We ran rev-vdW-DF2 on the saddle point for N migration into the Sc-terminated (010) surface of ScSi (axes c < a < b, 1.7 N atoms/nm², between its most stable site up to 2.15 Å deep and that 2.15 to 4.3 Å deep) and found that its N height above the topmost atoms of the clean surface is -3.10 angstrom, its N–Si nearest-neighbour distance is 1.75 angstrom, its N–Sc nearest-neighbour distance is 2.01 angstrom and its N Bader charge is -1.89 e. We ran LAK on r2SCAN+rVV10 geometries on Te-doped 2H-WSe2 (P63/mmc, 6.25% of Se sites substituted, 2.0×10²¹ cm⁻³) (bulk layered material, ordered neutral dopants, lattice constants fixed at pristine r2SCAN+rVV10 values, SOC neglected) (remark: not checked against measurements) and found that its doped-to-undoped conduction band velocity ratio at the filling level for one electron per dopant, corrected for supercell band folding is 1.07, its retained spectral weight (unfolded conduction band, at the level for 1 electron/dopant) is 96 %, its Te character of the conduction band at the Fermi level corresponding to one electron per dopant is 3.5 % and its pre-doping CB weight on the replaced atom at EF for 1 e⁻ per dopant is 2.3 %. When an Al_Ga-V_Ga pair in wurtzite GaN (space group P6_3mc) (charge -3, C1 symmetry, local vibrational mode: the 5th highest of 5 found about its light atoms, in a phonon gap) is calculated with r²SCAN, the kinetic energy distribution (KED) fraction for the Al atom in the defect is 0.50, the fractional contribution to the kinetic energy of the mode from one nitrogen atom located 1.91 Å from the defect aluminum is 0.07, the squared amplitude of the normalized mass-weighted eigenvector on a Ga atom close to the defect is 0.06, the fractional contribution to the kinetic energy of the mode from one nitrogen atom located 1.92 Å from the defect aluminum is 0.04, the fractional contribution to the kinetic energy of the mode from one nitrogen atom located 1.79 Å from the defect aluminum is 0.04 and the angle between the c axis and the displacement of the defect Al atom is 28 °. We ran LC-ωPBE-D3(BJ)/SMD//B3LYP-D4 on the aqueous cleavage of the Si-N bond of Si(NHSiH3)2F-NHSiH3 (a cluster model of silicon nitride) by acid hydrolysis with H3O⁺ (3 further explicit waters, etchant at 1 mol/L, associative path) (remark: this method missed its lab check; in ωB97M-V/SMD it lies below a neighboring minimum, so is no barrier from that side) and found that its relative Gibbs energy of TS2 (hydrogen transfer, 25 °C, separated reactants as zero) is 32.4 kJ/mol and its TS3 free energy referenced to the free reactants (H transfer, 25 °C) is 26.9 kJ/mol. We ran r2SCAN+rVV10 on interstitial O near the interface of amorphous Al2O3 on monolayer MoS2 (0.2 Å into the monolayer MoS2 from interface 1, bonded to 1 S at charge 0, bonded to 1 Al + 1 S at charge -2, Fermi level at the VBM of monolayer MoS2, against O2 molecules) (remark: one site in one model; includes a wider rearrangement of the stack; not converged with the cell's size; not checked against measurements) and found that its E^f (q = -1) is 1.21 eV and its E^f (q = -2) is 3.06 eV. When the etch step (*NH)SiF(CH3)2 + HCl(g) → *NH2 + SiClF(CH3)2(g) (HCl breaking the last Si-N back bond) on α-cristobalite SiO2(101) surface with 4.9 single silanols/nm² (cell area 1.63 nm²) is calculated with HSE06-D3(BJ)//r2SCAN+rVV10, the theoretical thin-slab bandgap (before the etch step, surface states included) is 6.88 eV, the slab HOMO energy vs. vacuum before the reaction step is -7.91 eV, the lowest unoccupied level of the slab relative to the vacuum level before reaction is -1.03 eV, the theoretical band gap Eg of the thin slab after reaction (surface states included, any gas-phase product removed) is 6.97 eV, the vacuum-referenced energy of the slab's highest occupied state after reaction and desorption of any volatile product is -8.26 eV and the position of the slab's lowest empty electronic level after the step and loss of any gaseous product (vacuum level set to zero) is -1.28 eV. We ran HSE06 on B on Si's site with added H near the interface of pseudomorphic Si0.75Ge0.25 on Si(001) (Si0.75Ge0.25 side of interface 1, d = 0.7 Å) (remark: one site in one model; one charge is only metastable; the passivant doesn't stay bonded at the defect; this method missed its lab check) and found that its Fermi level position above the Si0.75Ge0.25 VBM where the stable charge state changes between 0 and -1 is 1.72 eV and its Fermi level position above the Si0.75Ge0.25 VBM where the stable charge state changes between 0 and -2 is 1.09 eV. When an O atom (bonded to 1 Ga and 2 Zn; 3.96 Å from the defect) at interstitial H (charge -1; as a hydroxyl; nearest metals Zn at 2.2 Å, Zn at 2.4 Å, Zn at 2.4 Å, Zn at 2.5 Å and Zn at 2.6 Å) in a-GaZnO (Ga:Zn = 1:2) is calculated with LAK on r2SCAN geometries (remark: such values missed their lab check; a learned potential made the glass; metals trap two of the electrons, and in HSE06 such forms are almost never as stable as charge +1; includes a lasting rearrangement of the glass), the ¹⁷O quadrupolar coupling constant C_Q is 3.89 MHz.